{"compound": "PbBiMnO₄", "space_group": "Pc", "method": "r²SCAN+U", "r2SCAN+U BTE phonon MFP at 50% thermal conductivity accumulation at 300 K [nm]": 1.2, "relative weight of four-phonon processes in the scattering of heat-conducting phonons at 300 K (r2SCAN+U Boltzmann transport) [%]": 28.1}
{"compound": "CdIn₃AsSe₄", "space_group": "R3m", "method": "r²SCAN+rVV10", "magnetic moment [μB/atom]": 0.00}
{"compound": "YZnGa2", "space_group": "Cmcm", "system": "(001) surface", "method": "r2SCAN meta-GGA", "surface formation energy [J/m^2]": 1.24}
{"compound": "AgTe₂", "space_group": "P3̄m1", "system": "wavelength: 1240, thickness: 10", "method": "r2SCAN meta-GGA", "b* color value (+ yellow, − blue)": 0.0, "chroma C*": 1, "flat-surface solar absorptance [%]": 16, "visible light transmittance of a film 10 nm thick [%]": 30, "photon-energy span of the hyperbolic band [eV]": 0.00, "difference in reflectivity between polarization directions at a wavelength of 1240 nm [points]": 4}
{"compound": "MgAl3SiP5", "space_group": "C2221", "method": "HSE06 hybrid DFT", "calculated direct band gap [eV]": 2.40}
{"compound": "Mg3Ga2Al2B8", "space_group": "P-3m1", "method": "r2SCAN meta-GGA", "magnetic moment [μB/atom]": 0.00}
{"compound": "NiCuSi₄", "space_group": "P4/mmm", "system": "spin-orbit: if heavy", "method": "isotropic Eliashberg theory in r²SCAN", "isotropic Eliashberg Tc [K]": 2.3}
{"compound": "Bi₂Rh₂O₇ pyrochlore", "method": "r2SCAN meta-GGA", "ρ [g/cm^3]": 9.00, "energy above the convex hull of competing phases [meV per atom]": -3, "E_coh [eV atom⁻¹]": 4.32, "D(EF) [per eV per atom]": 0.45}